Computed values

Task: estimate the DFT (PBEsol) result for BaSr$_2$CaSe$_3$S in Pm, #6.
Answer: hole mass (harmonic mean over directions) 0.428 m_e, shear modulus (Hill average) 28.76 GPa, Young's modulus (Hill average) 71.61 GPa, highest zone-centre vibration of the computed cell 220.5 cm⁻¹, energy of mixing from BaSr2CaSe4 and BaSr2CaS4 in the P2/m structure 10.64 meV/atom and Poisson's ratio (Hill average) 0.245

Task: estimate the AM05 result for Mg$_3$TeS$_2$ in Cmc2$_1$, #36 (remark: doubtful).
Answer: hole mass (harmonic mean over directions) 0.768 m_e